Simulation summary

compound	symmetry	case	theory	remark	result
rutile TiO2 with 4 Zn for Ti and 8 Sb for Ti in 12 formula units	-	lowest arrangement found, stress-free, space group P42/mnm, the ideal rutile cell's axes a ≤ b, single domain at 0 K and fixed strain	LDA	the same calculation in r2SCAN+rVV10 missed its lab check; undoped rutile TiO2 comes out much too soft	mean static dielectric constant ε0 12.5; static k-value in the a direction 13.6; static relative permittivity along the b axis 13.6; c-axis static κ 10.5
Si3N4 (amorphous, 4.3 NH2 + 4.3 NH per nm²)	-	F atom (bonded to Cl; accepting an H bond from N; one of 3 alike) of intact adsorbed ClF3, coverage 0.86 per nm²	r²SCAN ΔSCF on r²SCAN+rVV10 geometries	not checked against measurements; one small patch, and a learned potential made the glass; the surface is metastable, as it has a lower form; at best metastable, as a reacted form is lower; less sure, as electrons probably drifted into a level that the hole pulls down	F 1s core-level shift vs. the mean of the 3 F atoms bonded to Cl in gas-phase ClF3 -4.94 eV; core-hole screening (final-state) term of the F 1s shift relative to F bonded to Cl in gaseous ClF3, a 3-atom average -2.17 eV
HfZrO4	Pc	Y_Hf–W_Hf center, polar orthorhombic phase, Hf and Zr in alternate (001) planes, charge 0, spin 1/2, about C1 symmetry, nucleus: O with 1 W at 2.07 Å, 2 Zr at 2.17 to 2.33 Å and 1 Hf at 2.29 Å, 2.07 Å from the atom with the most spin	HSE	-	¹⁷O principal hyperfine coupling constant (smallest in magnitude) 4.96 MHz; principal component of A(¹⁷O) with the second-largest magnitude 6.41 MHz; largest-magnitude principal value of the ¹⁷O hyperfine tensor -9.16 MHz; core-polarisation term of the isotropic ¹⁷O HFCC 2.22 MHz
amorphous In-Zn oxide (In:Zn = 1:3)	-	Zn atom (bonded to 3 O; to 4 O without the defect; 2.50 Å from the defect) at an O vacancy holding one H (charge +1; as H on metal; the missing O was bonded to 1 In and 3 Zn; nearest metals Zn at 1.8 Å, Zn at 2.0 Å, In at 2.4 Å, Zn at 2.5 Å and Zn at 3.0 Å)	LAK on r²SCAN geometries	such values missed their lab check; a learned potential made the glass	zinc-67 quadrupolar coupling C_Q 45.1 MHz
atomic N adsorbed on bare Au(111)	-	coverage 0.86 per nm²	rev-vdW-DF2	the real surface's reconstruction is left out	d_min(N_ads-Au_surf) 2.05 Å
dangling bond on a Si atom bonded to three N, with O added, near the interface of Si3N4 on the polar orientations of GaN	-	1.0 Å into the amorphous Si3N4 from interface 2, the N face, (000-1), of GaN against Si3N4	HISS	one site in one model; the site was built around H, so may be tight; a lower structure may be missing; the passivant also bonds to other atoms; not checked against measurements	Eb(O) at constant q = 0 (vs. free O atom, Eb > 0 means bound) 5.30 eV; Eb(O) at constant q = -1 (vs. free O atom, Eb > 0 means bound) 8.02 eV; O removal energy referenced to the free atom at EF = Ev + Eg of GaN (positive if bound) 8.02 eV
tetragonal SrTiO3	I4/mcm	Co_Ti, charge +1, spin 1, about C1 symmetry, nucleus: O with 1 Ti at 1.88 Å, 1 Co at 1.99 Å and 3 Sr at 2.68 to 2.77 Å, 1.99 Å from the atom with the most spin	r²SCAN on HSE06 geometries	a lower, rearranged state exists; some of the distortion may be the host's own	quadrupolar coupling constant χ of oxygen-17 -4.66 MHz; local spin population from Voronoi analysis -0.019 electrons
clean bixbyite In2O3(111) surface	-	F atom (bonded to 3 In of the surface) of reacted WF6 (split into F5W (on In and O) and F (on In)), coverage 0.56 per nm²	r²SCAN ΔSCF on r²SCAN+rVV10 geometries	not checked against measurements; other products may be lower	F 1s XPS chemical shift referenced to the F atom bonded to W in the free WF6 molecule -3.76 eV; initial-state contribution to the F 1s core-level shift relative to F bonded to W in gas-phase WF6 -2.18 eV; electronic relaxation part of the fluorine 1s XPS shift, referenced to F attached to W in WF6 vapour -1.58 eV
Al5W	P6322	reconfigured defect derived from C substituting for W	LAK + defect scattering theory	not checked against measurements; only the initial slope, as a whole at.% may add far less; a host atom left its site as it relaxed	average residual resistivity per at.% over crystal directions, dilute limit 86.9 μΩ cm per at.%
initially bare TiN(100), then modified (added O: 11.2 per nm²)	-	recoil ejection of O from the surface, kick along the outward normal to the O atom, which has 2 O-Ti bonds to the surface and is outermost, 0.71 nm² cell at 0 K	r²SCAN molecular dynamics	not checked against measurements	estimated residual outward kinetic energy of O after escape, for a recoil energy of 10.04 eV 0.25 eV; estimated residual outward kinetic energy of O after escape, for a recoil energy of 12.35 eV 2.95 eV
4H-SiC	P63mc	B on Si's site next to S on C's site, in its lowest form at each charge	DD-r²SCAN	not checked against measurements	V_rel (q = 0) 3.3 Å^3; slope of the defect formation energy versus biaxial strain in the (001) plane (tensile positive) for charge state 0 -58 meV/%; minimum ∂E_form/∂ε over orientations, uniaxial tension along [100] with lateral relaxation, charge state 0 -27 meV/%; strain sensitivity of the defect formation energy under [100] uniaxial tensile stress, signed maximum over orientations (q = 0) -16 meV/%
bilayer of MoSiGeN4 (N-Si-N-Mo-N-Ge-N from the bottom) on WSi2N4 sliding from AbBcBbA BaAcAaB to AbBcBbA CbBaBbC stacking	-	sites lettered from the bottom, anions in capitals, strained to a common lattice	rev-vdW-DF2	not checked against measurements; this method probably binds layers somewhat too strongly	interlayer binding energy (in AbBcBbA BaAcAaB stacking) 26.05 meV/Å²; sliding barrier (out of AbBcBbA BaAcAaB stacking) 43.53 meV per unit cell; sliding barrier per area (out of AbBcBbA BaAcAaB stacking) 5.852 meV/Å²; sliding barrier (out of AbBcBbA CbBaBbC stacking) 0.48 meV per unit cell